Simulation summary

crystal	system	method	remark	result
the reaction Mo((CH3)3CN)2(N(CH3)2)2* + O* → Mo(CH3C(CH2)(CH3)N)((CH3)3CN)(N(CH3)2)2* + OH* on Mo(321)	-	harmonic transition-state theory on RPBE//rev-vdW-DF2	-	log10 k_fwd (s⁻¹ per site, unit coverages) at 200 °C -13.0; log10 k_fwd (s⁻¹ per site, unit coverages) at 300 °C -8.8; log10 k_fwd (s⁻¹ per site, unit coverages) at 400 °C -5.9; log10 kb (s⁻¹ per site, unit coverages) at 300 °C -8.3
reaction Ru(chd)* + O* → Ru* + cyclo[CH(O)CH2CH2CHCHCH]* on Ru(10-15)	chd: 1,3-cyclohexadiene	harmonic transition-state theory on RPBE//rev-vdW-DF2	the barrier may be too low, as DFT didn't follow the whole path; the barrier may be far too high, as the path may not begin at the reactant's lowest pose; only an estimate, as no saddle converged	log10 k_fwd (s⁻¹ per site, unit coverages) at 200 °C -4.6; log10 k_fwd (s⁻¹ per site, unit coverages) at 300 °C -1.5; log10 k_fwd (s⁻¹ per site, unit coverages) at 400 °C 0.6; log10 kb (s⁻¹ per site, unit coverages) at 300 °C 13.1
Al(CH3)3Cl* + RhCl2* → Al(CH3)2Cl* + Rh(CH3)Cl2* on Rh(111)	-	harmonic transition-state theory on rev-vdW-DF2	this method missed its lab check on barriers; a pose with a barely broken bond is lower; only an estimate, as no saddle converged; further bonds break past the saddle	log10 k_fwd (s⁻¹ per site, unit coverages) at 200 °C 10.2; log10 k_fwd (s⁻¹ per site, unit coverages) at 300 °C 10.5; log10 k_fwd (s⁻¹ per site, unit coverages) at 400 °C 10.7
Ir(CH2CHCH2)2* + O* -> Ir(CH2CHCH2)(CH2CCH2)* + OH* on Ir (111)	-	harmonic transition-state theory on RPBE//rev-vdW-DF2	the barrier may be far too high, as the path may not begin at the reactant's lowest pose	log10 k_fwd (s⁻¹ per site, unit coverages) at 200 °C -0.5; log10 k_fwd (s⁻¹ per site, unit coverages) at 300 °C 1.9; log10 k_fwd (s⁻¹ per site, unit coverages) at 400 °C 3.6; log10 kb (s⁻¹ per site, unit coverages) at 300 °C 1.1